Crystal; System; Theory; Remark; Wiberg bond index of the In–Sb bond to the leaving group; q_IAO(central In) [e]; Leaving Sb atom charge (IAO) [e]
TS3 (In(OH)2(H2O)-SbH2 + HCl, In–Sb cleavage path, InSb cluster model, aq.); "3 further explicit waters, etchant at 1 mol/L, its parts already together, a path on which the metal first binds the new group; at this point: In-Sb breaks"; ωB97M-V/SMD//B3LYP-D4; the vibrations don't confirm a saddle; 0.26; 1.41; 0.43